Calculated properties

* pristine Al(111), ordered monolayer of the phosphonic acid C11H23O3P (R-PO(OH)2 → RPO3H* + ½ H2, R = undec-10-enyl), packing density 4.15 molecules/nm², 2 per supercell: rev-vdW-DF2 total number of gauche linkages in the tails 0 per cell, mean number of adsorbate–substrate bonds 2 per molecule, average adsorbate–substrate bond length d(O–Al) 1.94 Å
* aqueous ScCl2(H2O)-OSc(OH)2(H2O) + HF reaction (Sc–O cleavage, Sc2O3 cluster model), extra explicit waters: 3, etchant: 1 M, path: new group binds to the metal first: ωB97M-V/C-PCM//B3LYP-D4 (remark: this method missed its lab check; the change with temperature is unreliable; the metal has fewer neighbors than in many solids, so may react far more easily than its film; the metal may hold too few waters; ωB97M-V's barriers on metals are below measured ones; forms with a further bridge, which can be much lower, were left out) log10 of the Eyring rate constant per bond (s⁻¹) at 80 °C and 1 M etchant 3.2
* InGaZnO4 [P2/m], Al on Zn's site next to a vacancy of In, with its cations ordered, on the In site with 6 O neighbours at a mean 2.19 Å, net spin 2 μB at charge 0 and 1 μB at charge -1: HSE06 (remark: one charge is never the lowest (negative U); the same atoms are lower as another defect; the spin is unsure) generalised configuration coordinate offset ΔQ between the 0 and -1 charge states 3.44 amu^½ Å, maximum atomic displacement between charge states 0 and -1 0.21 Å
* ordered inverse spinel zinc orthostannate [P4122, tetragonal], Pd_Zn defect, Wyckoff 4a site, 6-fold coordinated by O, mean neighbour distance 2.13 Å: HSE06 ZPL (h⁺ capture at q = +1) 1.67 eV, Franck–Condon shift for hole capture at charge +1 1.27 eV, mean phonon energy ħω for hole capture at q = +1 53 meV, lower bound on the Huang–Rhys factor S for hole capture in charge state +1 24.0, classical activation energy for non-radiative capture of a hole by the defect with charge +1 0.03 eV
* bare Nb(110), ordered monolayer of the carboxylic acid C9H18O2 (R-COOH → RCOO* + ½ H2, R = octyl), 3.72 molecules per nm², 2 per cell: BEEF-vdW on rev-vdW-DF2 geometries (remark: this kind of calculation missed its lab check; such changes were mostly too negative; a carboxylate has bent over, and binds through its carbon too) ΔWF upon coating -0.89 eV
* germanium, Nb_Ge defect: HSE06 (remark: an unsure finite-size correction; spin-orbit coupling matters here, and is left out; less sure for a partly filled d or f shell; this method missed its lab check) (−/0) defect level above the top of the valence band 0.17 eV, (−/0) defect level below the bottom of the conduction band 0.59 eV
* ordered Hf0.5Zr0.5O2 [Pc, monoclinic], Ag_Hf defect, polar orthorhombic phase, Hf and Zr in alternate (001) planes, charge +1, spin 1, about C1 symmetry, nucleus: Hf with 7 O at 2.03 to 2.24 Å, 2.24 Å from the atom with the most spin: HSE06 (remark: a lower, rearranged state exists) local spin population from Voronoi analysis -0.008 electrons, site-projected net spin of p character (PAW sphere) -0.001 electrons, d-orbital spin population in the atom's PAW sphere -0.007 electrons
* CH3F on Co/Si-terminated CoSi2(110): detailed balance with unit sticking on optB88-vdW//rev-vdW-DF2 (remark: the same calculation in rev-vdW-DF2 missed its lab check on binding energies) log10(k_des/s⁻¹) at 200 °C 11.5, log10(k_des/s⁻¹) at 300 °C 11.9, log10(k_des/s⁻¹) at 400 °C 12.2
* 4H-silicon carbide, nearest-neighbor F_i–Ga_Si pair, ground-state configuration in each charge state: DD-r2SCAN (remark: not checked against measurements) lowest principal elastic dipole moment at charge 0 (positive sign: defect expands the lattice) 11.6 eV, intermediate eigenvalue of the elastic dipole tensor in charge state 0 (positive for lattice expansion) 14.4 eV, P_1 in the 0 charge state (elastic dipole principal values ordered P_1 ≥ P_2 ≥ P_3, positive for dilatation of the crystal) 35.8 eV
* amorphous In-Ga-Zn oxide (In:Ga:Zn = 1:1:2), O atom (neighbours Zn at 1.97 Å (which has 4 O), Zn at 2.03 Å (4 O), In at 2.08 Å (5 O), In at 2.15 Å (5 O)), defect-free, quenched sample 8, 1 eV broadening, energy scale calibrated to ZnO's measured peak: r2SCAN with half a core hole (remark: such values missed their lab check; a learned potential made the glass) oxygen K-edge XAS onset (0.25 Mb cross-section threshold) 531.47 eV, O K-edge XAS centroid (528–548 eV) 538.79 eV, O K-edge XANES peak energy (peak 1 of 3) 535.1 eV, O K-edge absorption peak energy (2nd of 3 peaks) 538.5 eV, O K-edge XANES peak position (peak 3 of 3) 542.6 eV
* Re diffusion along the Σ3 (112)[1-10] symmetric tilt grain boundary in bcc W: r2SCAN (remark: this method missed its lab check) ΔE for moving the solute from its most stable bulk W site to the segregation site (negative = downhill) -0.25 eV
* a-TiSi2O6, one Ar atom, at one cell's bottleneck, in a ring of 3 Ti, 4 Si and 7 O atoms, centred 2.19 Å from the nearest atom of the undisturbed glass, closest contact Ar to O 2.59 Å: rev-vdW-DF2 on r2SCAN+rVV10 geometries (remark: not checked against measurements; a learned potential made the glass) permeation barrier (highest point on the lowest-barrier path through the glass, relative to the free gas) 1.60 eV